Calculated properties

r²SCAN run on TaN(001)/a-Al2O3/TaN(001) stack with 4.8 extra O atoms per nm², Al atom (bonded to 4 O at 1.74 to 1.82 Å; 3.0 Å into the amorphous Al2O3 from the electrode's outer plane) in a stack (remark: one small model of the interface; the stack has a lower, rebuilt form) finished: aluminum net charge from Bader partitioning of the ground-state density = 2.58 e, number of electrons gained by the core-ionized atom in bands within ~1 eV of EF = 0.00
HSE run on alpha-Al2O3 (R-3c), vacancy of Al, charge +1, spin 1, about C1 symmetry, nucleus: Al with 6 O at 1.82 to 1.98 Å, 1.93 Å from the atom with the most spin (remark: the state is in doubt; the isotropic part lacks core polarization) finished: a_iso(²⁷Al) = -12.5 MHz, b(²⁷Al) = (A∥ − A_iso)/2 = 0.65 MHz
r²SCAN run on HfZrO4 (Pc), interstitial Mg, an ordered alloy, in the lowest form on its migration path (remark: a rival form or path lies close; not checked against measurements) finished: lowest principal value of the elastic dipole tensor for q = +2, EF = E_VBM (positive = expansive) = 13.1 eV, intermediate principal value of the elastic dipole tensor (positive = expansive) for charge state +2, Fermi level at the VBM = 16.2 eV, largest principal value of the elastic dipole tensor in charge state +2 with the Fermi level at the VBM (positive for lattice expansion) = 31.8 eV
HSE06//r2SCAN+rVV10 run on H-terminated Si(100)-(2×1), one H per dimer atom, after substituting Cl for 0.8 H per nm², 1.18 nm² supercell (remark: r2SCAN+rVV10 missed its lab check on level shifts) finished: change in vacuum level on surface modification, aligned to the potential in the slab interior = 0.22 eV
ωB97M-V//r2SCAN+rVV10 run on amorphous SiO2 with 4.1 OH per nm², reaction [C2H3O2]* + Hf(MeCp)2Me(OMe) → Me* + [C2H3O2]Hf(MeCp)2(OMe) (Hf(MeCp)2Me(OMe) = methoxo(methyl)bis(methylcyclopentadienyl)hafnium) at a full inhibitor layer of acetic acid (bound by AcOH + OH* → C2H3O2* + H2O; 3.4 per nm²), less one molecule per cell,, 1.45 nm² cell (remark: not checked against measurements; one patch of a glass that a learned potential made; the separated products may be too high; the slab has a lower form) finished: ΔE, separated reactants → separated products = -0.64 eV
rev-vdW-DF2 on r2SCAN+rVV10 geometries run on organosilicate glass (SiCOH) with 25% of its bridges as Si-CH2-Si (Si32C16O48H32 model), one H2 molecule, single-cell bottleneck, center-to-nearest-atom distance 1.87 Å in the pristine glass, closest gas–glass approach 1.93 Å between H and H (remark: not checked against measurements; the glass is a bond-switching model) finished: permeation energy barrier ΔE_perm (top of the easiest pathway through the glass, with the free gas as zero) = 0.09 eV, bottleneck energy of the easiest diffusion path through the glass, relative to the most stable site = 0.20 eV
PBEsol on r2SCAN+rVV10 geometries run on anatase (TiO2)_8 containing 1 substitutional Te at Ti positions, stress-free, space group Cm, the ideal anatase cell's axes a ≤ b (remark: not checked against measurements) finished: ⟨Z*aa⟩ of Ti = 6.44 e, mean Born effective charge Z*bb of Ti = 6.34 e, site-averaged BEC of Ti along c = 5.65 e, ⟨Z*aa⟩ of Te = 6.85 e, mean Born effective charge Z*bb of Te = 5.43 e, site-averaged BEC of Te along c = 5.83 e
optB88-vdW//rev-vdW-DF2 run on process that consumes Mo(CH2CHCH2)4(g) and 2 H2(g) and evolves 6 C2H4(g) per atom of solid molybdenum deposited (remark: this method missed its lab check, putting depositions too far uphill) finished: ΔE_rxn (electronic) = 0.66 eV, ΔG_rxn (200 °C, each gas at 1 bar) = -2.26 eV, ΔG_rxn (300 °C, each gas at 1 bar) = -2.88 eV, ΔG_rxn (400 °C, each gas at 1 bar) = -3.47 eV
HSE06 on r2SCAN+rVV10 geometries run on Sc-substituted AlN in the rocksalt structure (Sc cation-site fraction 45.8%), fully relaxed, single Al26Sc22N48 SQS (remark: this method missed its lab check) finished: computed bandgap energy (counting any defect levels) = 2.10 eV
r2SCAN+rVV10 run on hydroxylated monoclinic HfO2(-111), with 2.3 terminal OH and 2.3 bridging OH per nm², band of the O-H stretch of OH bonded to Hf (3 modes per cell), 1.3 nm² cell (remark: such values missed their lab check in r2SCAN+rVV10) finished: mean harmonic wavenumber weighted by IR intensity = 3814 cm-1, anharmonic wavenumber estimated from a Morse potential = 3627 cm-1, harmonic frequency with H replaced by D = 2775 cm-1
r2SCAN molecular dynamics run on clean (111) surface of platinum, one impact of a neutral 14.3 eV Xe atom, 45° off normal, 0 K slab, initial line of flight 0.92 and 1.05 Å from two Pt atoms of the top layer, depth z positive into the slab from the outermost host atom (remark: one trajectory, not a mean) finished: projectile depth d(t = 87.2 fs) = -1.81 angstrom, projectile depth d(t = 94.9 fs) = -1.80 angstrom, projectile depth d(t = 139.2 fs) = -2.49 angstrom, projectile depth d(t = 180.9 fs) = -3.30 angstrom, projectile depth d(t = 201.6 fs) = -3.70 angstrom, projectile depth d(t = 243.4 fs) = -4.50 angstrom
r2SCAN+rVV10 run on a 5-atom Al cluster on bare β-Si3N4(0001), lowest heaped or upright form (remark: the surface is metastable, as it has a lower form) finished: closest Al···Al contact within the cluster = 2.48 angstrom, nearest-neighbor distance to a surface N atom = 1.86 angstrom, cluster net spin magnetic moment from Hirshfeld analysis = 0.2 μ_B, cluster/support interaction energy with the isolated cluster kept at its adsorbed geometry (positive for attraction) = 14.24 eV